First-principles data

MoCu2Al (F-43m) (on the lattice of NiCu2Al) was studied in LAK, where its calculated electronic band gap equals 0.00 eV.
Within PBE, trigonal HgPbBi$_{2}$ (P3m1, #156) is found to have a calculated electronic band gap of 0.00 eV.
Within PBEsol, trigonal GaAlSeS (P3m1, #156) is found to have a calculated electronic band gap of 1.12 eV.
orthorhombic W$_{2}$GeSi$_{3}$ (Cmmm, #65) (5 GPa) was studied in PBEsol, where its calculated electronic band gap equals 0.00 eV.
Within HSE06, rhombohedral YScO$_{3}$ (R32, #155) is found to have a calculated electronic band gap of 6.23 eV. Experimentally, YScO3 (phase not stated) has a band gap of 5.8 eV (film, co-sputtered on Ge).
orthorhombic ZrWMo$_{2}$S$_{8}$ (Pmm2, #25) ([100] axis strained uniaxially by +1%) was studied in GFN1-xTB (tight binding) (remark: doubtful: it relaxed to a cell whose proportions differ from the given one's by over 8%), where its calculated electronic band gap equals 0.00 eV.
monoclinic Pt$_{2}$Ni$_{2}$Ga$_{3}$Al$_{3}$ (Pm, #6) (under biaxial strain of +1.5% in the (001) plane) was studied in RPBE, where its calculated electronic band gap equals 0.00 eV.
A nanosheet of BiSbSe$_{3}$ was studied in HSE06, where its calculated electronic band gap equals 1.18 eV.
cubic In$_{2}$Os$_{2}$O$_{7}$ (Fd$\bar{3}$m, #227) was studied in SCAN, where its calculated electronic band gap equals 0.00 eV.
trigonal Cd$_{5}$HgS$_{3}$Te$_{3}$ (P3m1, #156) (under biaxial strain of +2% in the (11$\bar{2}$0) plane) was studied in HSE06 (remark: doubtful: the step to a band edge, which was taken from another method's bands, may not hold here), where its calculated electronic band gap equals 0.19 eV.
monoclinic ZrTi$_{2}$PdSi$_{4}$ (Pm, #6) was studied in PBEsol, where its calculated electronic band gap equals 0.00 eV.
Within PBE+D3(BJ), HfZrSn2S8 (Pm) (+2% biaxial strain in the (001) plane) is found to have a calculated electronic band gap of 0.91 eV.
Within HSE06@PBE, orthorhombic In$_{2}$SbCl (Pmn2$_{1}$, #31) ([010] axis strained uniaxially by +1%) is found to have a calculated electronic band gap of 0.49 eV.
tetragonal Fe$_{4}$RhCo$_{3}$ (P4/mmm, #123) was studied in optB88-vdW, where its calculated electronic band gap equals 0.00 eV.
monoclinic AgBSe$_{2}$ (Cm, #8) (5 GPa) was studied in optB88-vdW, where its calculated electronic band gap equals 0.00 eV.
cubic ZnTe (F$\bar{4}$3m, #216) (under biaxial strain of -1% in the (001) plane) was studied in GW (G₀W₀@PBE), where its calculated electronic band gap equals 1.98 eV. In the lab, unstrained ZnTe (cubic, F-43m) shows a band gap of 2.2 eV (298 K).